Calculated properties

rev-vdW-DF2 run on the reaction Mo(NH3)(CO)2* → Mo(CO)2* + NH3* on Mo/N-terminated β-Mo2N(001) (remark: the surface itself rearranges) finished: Mo-N distance in the transition state (breaking bond) = 4.40 Å, magnitude of the transition state's imaginary frequency (rigid slab) = 91 cm-1, net Bader charge on the adsorbate in the transition state = -1.50 e, zero-point correction to the forward barrier = -0.08 eV
optB88-vdW//r2SCAN+rVV10 run on bare (100) face of TiN, reaction Ru(PhEt)(Et-chd) → Ru(PhEt)* + Et-chd* (Ru(PhEt)(Et-chd) = (1-ethyl-1,4-cyclohexadiene)(ethylbenzene)ruthenium) at a full inhibitor layer of 3-hexyne (bound by hexyne → C6H9* + ½ H2; 2.8 per nm²), less one molecule per cell,, 1.78 nm² cell (remark: not checked against measurements; a spectator ligand has slipped on or left its metal; from a constrained structure, not a true saddle) finished: transition-state energy (relative to the separated reactants) = 0.96 eV, activation barrier (from the adsorbed state) = 2.19 eV, shift of the transition-state energy by the inhibitor (inhibited less uninhibited surface, each at its best site) = 0.99 eV
ωB97M-V//ωB97X-D3(BJ) run on Cl-loss channel forming CaCl⁻ in DEA to gaseous CaCl₂ (remark: not checked against measurements) finished: thermochemical threshold energy at 0 K = 3.79 eV
transition-state theory on r2SCAN+rVV10 run on bare ruthenium(0001), bis(cyclopentadienyl)ruthenium adsorbed on a full inhibitor layer of butanethiol (bound by BuSH → C4H9S* + ½ H2; 5.7 per nm²), less one molecule per cell,, 1.57 nm² cell (remark: not checked against measurements; with estimated vibrations) finished: Arrhenius activation energy of molecular desorption (250 °C) = 0.46 eV, log10 of the prefactor of molecular desorption in s⁻¹ (250 °C) = 16.3, log10 of the rate constant of molecular desorption in s⁻¹ (150 °C) = 10.8, log10 of the rate constant of molecular desorption in s⁻¹ (250 °C) = 11.8, log10 of the rate constant of molecular desorption in s⁻¹ (350 °C) = 12.5
ωB97X-D3(BJ) run on gaseous InFI2⁻, doublet, anion of: fluorodiiodoindium finished: Hirshfeld charge on the In atom = 0.21 e, Hirshfeld charge on the F atom = -0.44 e, Hirshfeld charge on each I atom = -0.38 e, Hirshfeld spin population on the In atom = 0.63, Hirshfeld spin population on the F atom = 0.06, Hirshfeld spin population on each I atom = 0.15
DFT (r2SCAN) run on amorphous InGaZnO₄, O atom (bonded to 1 In and 2 Ga; 3.27 Å from the defect) at interstitial H (charge -1; as a hydroxyl; nearest metals Ga at 2.6 Å, Zn at 2.6 Å, Zn at 2.7 Å, In at 3.0 Å and Ga at 3.2 Å) (remark: not checked against measurements; a learned potential made the glass; it may ionize in a larger cell; metals trap two of the electrons, and in HSE06 such forms are almost never as stable as charge +1; includes a lasting rearrangement of the glass; without the cell's charged background, about 0.2 eV higher per unit of positive charge; with the core hole its sign may differ) finished: initial-state O 1s binding-energy shift (relative to its element's mean in the defect-free film) = -0.06 eV, initial-state O 1s binding-energy shift (relative to the same atom without the defect) = -0.16 eV
DFT (r2SCAN) run on fluorine incorporated in place of oxygen in an amorphous oxide of In, Ga and Zn in the atomic ratio 1:3:2, charge -1, as a fluoride ion, with two electrons trapped near it, with F bonded to Zn at 2.12 Å, Zn at 2.19 Å, In at 2.35 Å (remark: a learned potential made the glass; the ion has left its site, so it's more like an interstitial near a neutral vacancy) finished: highest harmonic wavenumber of the defect's atoms, with the host held = 302 cm-1, Bader charge of that F = -0.81 e
HSE06 on r2SCAN+rVV10 geometries run on Sc-doped wurtzite GaN with Sc on 41.7% of cation sites, stress-free, one quasi-random Ga28Sc20N48 cell, lowest unconstrained path found for polarization reversal in 48 formula units finished: calculated band gap (at the transition state) = 3.3 eV
HSE06 on r2SCAN geometries run on a-InGaZnO (In:Ga:Zn = 4:2:3), Zn atom (bonded to 4 O; 3.75 Å from the defect) at interstitial H (charge +1; as a hydroxyl; nearest metals In at 2.6 Å, In at 2.6 Å, In at 2.7 Å, Ga at 2.8 Å and In at 3.0 Å) (remark: such values missed their lab check; a learned potential made the glass) finished: quadrupole coupling C_Q of ⁶⁷Zn = -33.1 MHz
rev-vdW-DF2//r2SCAN+rVV10 run on bulk Y2O3 (Ia-3), etch reaction 1/2 Y2O3(s) + 3 HCOOH(g) → Y(HCOO)3(g) + 1.5 H2O(g) (remark: only r2SCAN+rVV10 has a lab check's verdict) finished: overall reaction energy per atom removed = 0.48 eV
r2SCAN+rVV10 run on Hf(NEtMe)4 adsorbed on bare monoclinic HfO2(-111), coverage 0.76 per nm², intact (remark: not checked against measurements) finished: adsorption energy (negative if bound) = -3.79 eV
DFT (r2SCAN) run on cubic CdTe (F4̄3m), in shear on (111) along [1-10], other stresses relaxed finished: strain energy (at 40.2% shear strain) = 138.2 meV/atom, strain energy (at 42% shear strain) = 146.3 meV/atom
optB88-vdW//r2SCAN+rVV10 run on bare platinum(111), reaction Mo(NtBu)2(NMe2)2 → C12H29MoN4* + H* (by C-H scission; Mo(NtBu)2(NMe2)2 = bis(tert-butylimido)bis(dimethylamido)molybdenum), 1.07 nm² cell (remark: not checked against measurements; its electronic state is in doubt) finished: reaction energy (from the separated reactants to the adsorbed products) = -3.41 eV
unimolecular rate theory on PBE0-D3(BJ) run on gaseous Al(MeCp), 10 Pa in 100 Pa of N2 (remark: the same calculation in ωB97M-V missed its lab check on main-group rates) finished: log10 of an upper bound on the total one-step unimolecular decomposition rate in s⁻¹ (100 °C) = -35.5, log10 of an upper bound on the total one-step unimolecular decomposition rate in s⁻¹ (200 °C) = -24.3, log10 of an upper bound on the total one-step unimolecular decomposition rate in s⁻¹ (300 °C) = -17.0, log10 of an upper bound on the total one-step unimolecular decomposition rate in s⁻¹ (400 °C) = -11.9, temperature at which an upper bound on the total one-step unimolecular decomposition rate reaches 0.01 s⁻¹ = 745 °C
transition-state theory with Eckart tunneling on PBE0-D3(BJ)//ωB97X-D3(BJ) run on oxidative addition reaction CoCl₂ + HCl → CoHCl₃ in the gas phase (remark: the same calculation in ωB97M-V missed its lab check on rates; in ωB97M-V at 300 °C it's limited by the product's own Gibbs energy, so only an upper bound; spin-contaminated; a species has a lower, rearranged form; needs a change of spin, so may be far slower; may be far slower at low pressure; a path in another spin may be far faster) finished: log10 of the rate constant in cm³ molecule⁻¹ s⁻¹ (100 °C, doublet path, high-pressure limit) = -40.5, log10 of the rate constant in cm³ molecule⁻¹ s⁻¹ (200 °C, doublet path, high-pressure limit) = -34.5, log10 of the rate constant in cm³ molecule⁻¹ s⁻¹ (300 °C, doublet path, high-pressure limit) = -30.5, log10 of the rate constant in cm³ molecule⁻¹ s⁻¹ (400 °C, doublet path, high-pressure limit) = -27.7
transition-state theory on r2SCAN+rVV10 run on BPSG oxide with atomic ratios B/Si = 3/14 and P/Si = 2/14 (simulation cell Si₂₈B₆P₄O₇₅), one HF molecule, at one cell's bottleneck, in a ring of 6 Si, 1 B and 7 O atoms, centred 1.99 Å from the nearest atom of the undisturbed glass, closest contact H to O 1.60 Å (remark: not checked against measurements; the glass is a bond-switching model; may hold only below about 10^1 Pa; for the intact gas, which may also react with the glass; uncertain by an order of magnitude or more; a real film may be far more permeable) finished: log10 of the permeability in mol/(m s Pa) (that cell's, dilute gas, 25 °C) = -20.1